Simulation summary

We ran HSE06 on Br substituting for Te (site 5 of 10) in Ta4Te10W [Cm, No. 8] (1 in 30) and found that its near-Fermi-level density of states (DOS, window half-width ≈ 0.4 eV) is 0.474 states/eV per atom.

We ran MS0 on the (11-20) surface of Be2Hf [P6/mmm, No. 191] (7.5 Å film) (remark: doubtful: it includes the strain energy of another functional's geometry) and found that its surface energy σ is 2.68 J/m^2.

We ran MS1 on Si substituting for Ga in GaScTa [P4/nmm, No. 129] (1 in 8) and found that its near-Fermi-level density of states (DOS, window half-width ≈ 0.4 eV) is 0.642 states/eV per atom.

We ran LDA on a neutral Ag-on-Sn antisite (next to 2 Ag and 5 Au) in AgAu7In6Sn2 [Pmm2, No. 25] (32-atom cell, from the pure elements) (remark: doubtful: it includes the strain energy of another functional's geometry) and found that its energy of formation is 0.45 eV.

We ran LDA on AlMoPd6 [P4/mmm, No. 123] (remark: doubtful: the smearing may have much effect on the result) and found that its maximum local spin moment is 0.000 μB.

When the (11-20) surface of BaPdNiZn [R3m] (6.5 Å film) is calculated with r2SCAN+rVV10, the near-Fermi-level density of states (DOS, window half-width ≈ 0.2 eV) is 0.607 states/eV per atom.

When CuZn [Fd-3m, No. 227] is calculated with HSE06, the near-Fermi-level density of states (DOS, window half-width ≈ 0.4 eV) is 0.220 states/eV per atom.

We ran HSE06+D3(BJ) on S4Se2Sn3 [Cm, No. 8] and found that its calculated Eg is 1.55 eV.